{"compound": "bare Rh(111)", "system": "surface Rh atom (bonded to 9 Rh, and to C of the adsorbate; 0.1 Å above the adsorbate-free surface's top heavy atom) beside the adsorbed product of the step RuCp2 → Ru(C5H5)* + C5H5*, coverage 1.01 per nm²", "method": "r2SCAN ΔSCF on r2SCAN+rVV10 geometries", "remark": "its lab check passed, but had no case like this; the product may have lower forms", "Rh 3d5/2 BE (vs. EF, one-point calibration to experiment) [eV]": 307.02, "Rh 3d5/2 BE shift from the substrate signal [eV]": -0.20, "initial-state contribution to the Rh 3d5/2 core-level shift relative to the substrate peak [eV]": -0.39, "Rh 3d5/2 final-state shift vs. the substrate line [eV]": 0.19}